Computed values

Al2 Mg1 S2 Te2 [C2, no. 5], beryllium incorporated on the aluminum sublattice (Be_{Al}) by the study of a defect (r2SCAN+rVV10, along one configuration coordinate) => Huang–Rhys parameter S of the defect center 24.5, room-temperature linewidth of the acceptor emission band 0.46 eV
Ga1 Rb1 S6 Si2 [P1, no. 1], phosphorus incorporated on the sulfur sublattice (P_{S}) by the study of a defect (r2SCAN, along one configuration coordinate) => Huang–Rhys parameter S of the defect center 10.8
MgCdBe2S4 [P2221], P on S's site by the study of a defect (r2SCAN, along one configuration coordinate) => Huang–Rhys parameter S of the defect center 9.0, room-temperature linewidth of the acceptor emission band 0.38 eV
Be1 Cd1 S2 [Pca21, no. 29], phosphorus incorporated on the sulfur sublattice (P_{S}) by the study of a defect (r2SCAN+rVV10, along one configuration coordinate) => Huang–Rhys parameter S of the defect center 9.2, room-temperature linewidth of the acceptor emission band 0.37 eV